Compound & System & Functional & Remark & ¹¹⁵In quadrupolar coupling constant C_Q [MHz] \\
\hline
low-density a-InGaZnO4 (ρ = 5.24 g/cm³) & In atom (bonded to 5 O; to 6 O without the defect; 3.66 Å from the defect) at interstitial H (charge -1; as a hydroxyl; nearest metals Zn at 2.5 Å, In at 2.5 Å, In at 2.6 Å, Zn at 2.6 Å and In at 3.6 Å) & LAK on r²SCAN geometries & such values missed their lab check, which had only other elements; a learned potential made the glass; metals trap two of the electrons, and in HSE06 such forms are almost never as stable as charge +1; includes a lasting rearrangement of the glass & 213 \\